Within TASK, rhombohedral In6GaSb2As5 (R3m) is found to have a theoretical E_gap of 0.00 eV.

rhombohedral Ga2In5Sb3As4 (R3m) (-2.4% axial strain in the [0001] direction) was studied in r2SCAN, where its theoretical E_gap equals 0.00 eV.

monoclinic Bi2LaSb (C2/m) was studied in r2SCAN, where its theoretical E_gap equals 0.00 eV.

tetragonal Ga2S2Te (I41md) (+3% axial strain in the [100] direction) was studied in HSE03, where its theoretical E_gap equals 2.77 eV.

stannite-type HgCu2SiTe4 was studied in OFR2 (remark: doubtful: the gap is so narrow that the bands may be crossed or inverted), where its theoretical E_gap equals 0.13 eV.

Within PBE0-1/3, MgCdSi2As4 (I-4) (+2.4% uniaxial strain along [110]) is found to have a theoretical E_gap of 2.80 eV.

Within HSE06, monoclinic sodium ozonide (NaO3) (P21) (10 GPa) is found to have a theoretical E_gap of 0.00 eV.

Within HSE06, monoclinic AgRbO2 (C2/c) is found to have a theoretical E_gap of 2.89 eV.

Within evGW0@r2SCAN, tetragonal In2AgPS2 (I-4m2) (at the lattice parameters of AgIn2AsS2) is found to have a theoretical E_gap of 0.95 eV.

tetragonal cadmium orthosilicate (Cd2SiO4) (I-42m) was studied in HSE06, where its theoretical E_gap equals 3.39 eV.

Within LDA, monoclinic ordered Sc0.5In0.5N (P2/m) is found to have a theoretical E_gap of 1.49 eV.

Within rVV10, triclinic Te2O3F2 (P-1) is found to have a theoretical E_gap of 3.07 eV.

Within CAM-B3LYP, trigonal ordered MgS0.5Te0.5 (P3m1) (under biaxial strain of +1.5% in the (0001) plane) is found to have a theoretical E_gap of 5.12 eV.

tetragonal Fe2BaPAs (I4mm) was studied in r2SCAN+rVV10, where its theoretical E_gap equals 0.00 eV.

zinc-blende beryllium sulfide (F-43m) (under biaxial strain of +2% in the (110) plane) was studied in GLLB-SC, where its theoretical E_gap equals 4.90 eV. When unstrained BeS (F-43m) is measured, the band gap is 5.5 eV.

AlB3N4 (P-4m2) was studied in r2SCAN, where its theoretical E_gap equals 3.92 eV.

monoclinic Al2Au2SSe3 (C2) was studied in rev-vdW-DF2, where its theoretical E_gap equals 1.78 eV.

trigonal TiSi3C4 (P3m1) was studied in PBEsol, where its theoretical E_gap equals 0.99 eV.

Within HSE06, trigonal SnGeSi (P-3m1) (+4.5% equibiaxial strain in (0001), other strain components zero) is found to have a theoretical E_gap of 0.00 eV.

Within MGGAC, tetragonal CdRb2F4 (I4/mmm) (under biaxial strain of +0.8% in the (001) plane) is found to have a theoretical E_gap of 5.17 eV.

Within PBEsol+DMFT, ε-nickel nitride (under biaxial strain of +1.2% in the (10-10) plane) is found to have a theoretical E_gap of 0.00 eV.

triclinic CdAu2GeSe2S2 (P1) was studied in HLE17, where its theoretical E_gap equals 1.90 eV.

Within r2SCANh, rhombohedral Cd4RbP2As (R-3m) (under biaxial strain of +1% in the (0001) plane) is found to have a theoretical E_gap of 0.66 eV.

Within HISS, triclinic CdMgGe2P3As (P1) is found to have a theoretical E_gap of 2.32 eV.

Within DD-r2SCANH, diamond (carbon) (+1.2% axial strain in the [111] direction) is found to have a theoretical E_gap of 5.55 eV. Measurements on unstrained C (diamond, Fd-3m) find a band gap of 5.5 eV (300 K).

Within r2SCAN, BaO (P63mc) is found to have a theoretical E_gap of 2.65 eV. As measured, BaO (Fm-3m) has a band gap of 3.9 eV.

Within r2SCANh, hafnon (hafnium silicate) is found to have a theoretical E_gap of 6.96 eV. Experimentally, HfSiO4 (amorphous) has a band gap of 6.0 eV.

Within HSE06, monoclinic GaBNSb (Cm) is found to have a theoretical E_gap of 0.00 eV.

Within BLYP, orthorhombic Cu2RuW (Cmcm) is found to have a theoretical E_gap of 0.00 eV.

Ca2LiO2Br (R-3m) was studied in r2SCAN+D4, where its theoretical E_gap equals 3.90 eV.

orthorhombic zinc diphosphide (ZnP2) (Pna21) was studied in HSE06, where its theoretical E_gap equals 2.20 eV. When ZnP2 (β) is measured, the band gap is 1.6 eV (single crystal, direct, forbidden transition, E perpendicular to c, optical absorption).

Within HSE06, orthorhombic Al3PAs2 (Pmm2) (at the lattice parameters of Ga3PAs2) is found to have a theoretical E_gap of 1.88 eV.